Calculations on As1 Ga1 In1 P1 [P3m1] (-1% axial strain in the [0001] direction) with GGA-PBEsol yield an elastic strain energy of 1.018 meV per atom and a uniaxial stress σ (positive in tension) of -1.317 GPa. With GGA-PBEsol, we obtain for Co3 Ni1 Si8 [Cmmm] ((001) plane strained biaxially by -4.5%) a distance from Co to its farthest first-shell neighbor of 2.298 angstrom and an εzz (z normal to the (001) plane) of 3.686 %. Calculations on In3 N11 Si6 [P4bm] with PET-MAD-S 1.6 (machine-learned potential) yield an atomic volume of 12 A^3/atom. Calculations on TiMoN2 [P63/mmc] (-1% biaxial strain in the (0001) plane) with r²SCAN yield a calculated band gap of 0.0 eV.